Ca₂Ta₂O₇ (C2/m, #12) was studied in r²SCAN, where its B/G equals 2.99, its P-wave velocity V_P equals 5.18 km s⁻¹, its S-wave velocity V_S equals 2.49 km s⁻¹, its Debye velocity equals 2.80 km s⁻¹, its Debye temperature (Θ_D) equals 330 K and its κ_ph,min equals 0.89 W/mK.

LaZnAsO (R3̄m, #166) was studied in r²SCAN, where its B/G equals 1.89, its P-wave velocity V_P equals 4.94 km s⁻¹, its S-wave velocity V_S equals 2.75 km s⁻¹, its Debye velocity equals 3.07 km s⁻¹, its Debye temperature (Θ_D) equals 339 K and its κ_ph,min equals 0.80 W/mK.

Within r²SCAN, Ta₄Nb₂Mo (P1̄, #2) (remark: metallic, and in good metals electrons carry most of the heat) is found to have a B/G of 3.79, a P-wave velocity V_P of 4.49 km s⁻¹, a S-wave velocity V_S of 1.99 km s⁻¹, a Debye velocity of 2.24 km s⁻¹, a Debye temperature (Θ_D) of 256 K and a κ_ph,min of 0.70 W/mK.

Ti₂MoGe₂ (P4/mbm, #127) was studied in r²SCAN (remark: metallic, and in good metals electrons carry most of the heat), where its B/G equals 1.94, its P-wave velocity V_P equals 6.29 km s⁻¹, its S-wave velocity V_S equals 3.48 km s⁻¹, its Debye velocity equals 3.87 km s⁻¹, its Debye temperature (Θ_D) equals 462 K and its κ_ph,min equals 1.2 W/mK.

Within r2SCAN+U, Ni5(PO4)4 (P-1) is found to have a B/G of 1.87, a P-wave velocity V_P of 5.94 km s⁻¹, a S-wave velocity V_S of 3.32 km s⁻¹, a Debye velocity of 3.69 km s⁻¹, a Debye temperature (Θ_D) of 488 K and a κ_ph,min of 1.4 W/mK.

Within r2SCAN+U, KMnCl₃ (Pnma, #62) is found to have a B/G of 2.19, a P-wave velocity V_P of 4.52 km s⁻¹, a S-wave velocity V_S of 2.40 km s⁻¹, a Debye velocity of 2.69 km s⁻¹, a Debye temperature (Θ_D) of 274 K and a κ_ph,min of 0.61 W/mK.

CdVF6 (P-1) was studied in r2SCAN+U, where its B/G equals 1.23, its P-wave velocity V_P equals 3.12 km s⁻¹, its S-wave velocity V_S equals 1.95 km s⁻¹, its Debye velocity equals 2.15 km s⁻¹, its Debye temperature (Θ_D) equals 267 K and its κ_ph,min equals 0.68 W/mK.

BaInAl (Pnma, #62) was studied in r²SCAN (remark: metallic, and in good metals electrons carry most of the heat), where its B/G equals 1.27, its P-wave velocity V_P equals 3.79 km s⁻¹, its S-wave velocity V_S equals 2.35 km s⁻¹, its Debye velocity equals 2.59 km s⁻¹, its Debye temperature (Θ_D) equals 249 K and its κ_ph,min equals 0.49 W/mK.

Ba₂TiSe₄ (P2₁/m, #11) was studied in r2SCAN+rVV10, where its B/G equals 2.18, its P-wave velocity V_P equals 3.20 km s⁻¹, its S-wave velocity V_S equals 1.71 km s⁻¹, its Debye velocity equals 1.91 km s⁻¹, its Debye temperature (Θ_D) equals 181 K and its κ_ph,min equals 0.37 W/mK.

Within r²SCAN, CrFeRh₆ (P4/mmm, #123) (remark: metallic, and in good metals electrons carry most of the heat) is found to have a B/G of 1.78, a P-wave velocity V_P of 6.11 km s⁻¹, a S-wave velocity V_S of 3.46 km s⁻¹, a Debye velocity of 3.85 km s⁻¹, a Debye temperature (Θ_D) of 481 K and a κ_ph,min of 1.3 W/mK.

Mg₄PdAu₃ (R3̄m, #166) was studied in r²SCAN (remark: metallic, and in good metals electrons carry most of the heat), where its B/G equals 2.56, its P-wave velocity V_P equals 3.87 km s⁻¹, its S-wave velocity V_S equals 1.96 km s⁻¹, its Debye velocity equals 2.20 km s⁻¹, its Debye temperature (Θ_D) equals 254 K and its κ_ph,min equals 0.65 W/mK.

SmSI (R3̄m, #166) was studied in r2SCAN+rVV10, where its B/G equals 2.34, its P-wave velocity V_P equals 2.78 km s⁻¹, its S-wave velocity V_S equals 1.45 km s⁻¹, its Debye velocity equals 1.62 km s⁻¹, its Debye temperature (Θ_D) equals 151 K and its κ_ph,min equals 0.31 W/mK.

Within r²SCAN, CaLaZnSi₃ (Fmmm, #69) (remark: metallic, and in good metals electrons carry most of the heat) is found to have a B/G of 1.39, a P-wave velocity V_P of 5.96 km s⁻¹, a S-wave velocity V_S of 3.61 km s⁻¹, a Debye velocity of 3.99 km s⁻¹, a Debye temperature (Θ_D) of 429 K and a κ_ph,min of 0.95 W/mK.

TaMnRuSi (F4̄3m, #216) was studied in r²SCAN, where its B/G equals 2.03, its P-wave velocity V_P equals 6.31 km s⁻¹, its S-wave velocity V_S equals 3.44 km s⁻¹, its Debye velocity equals 3.84 km s⁻¹, its Debye temperature (Θ_D) equals 482 K and its κ_ph,min equals 1.3 W/mK.

Within r2SCAN+rVV10, CsGdZnSe₃ (Cmcm, #63) is found to have a B/G of 1.55, a P-wave velocity V_P of 3.11 km s⁻¹, a S-wave velocity V_S of 1.83 km s⁻¹, a Debye velocity of 2.03 km s⁻¹, a Debye temperature (Θ_D) of 194 K and a κ_ph,min of 0.39 W/mK.

Within r²SCAN, CaFeAl₉ (P6₃/mmc, #194) (remark: metallic, and in good metals electrons carry most of the heat) is found to have a B/G of 2.85, a P-wave velocity V_P of 6.32 km s⁻¹, a S-wave velocity V_S of 3.09 km s⁻¹, a Debye velocity of 3.47 km s⁻¹, a Debye temperature (Θ_D) of 398 K and a κ_ph,min of 1.0 W/mK.